First-principles data

1. TiWCoCu (Pmmm): r2SCAN (remark: without LO-TO splitting) highest zone-center phonon 335 cm⁻¹
2. LaRh₃Al₂ (P6/mmm): rev-vdW-DF2 (remark: without LO-TO splitting) highest zone-center phonon 384 cm⁻¹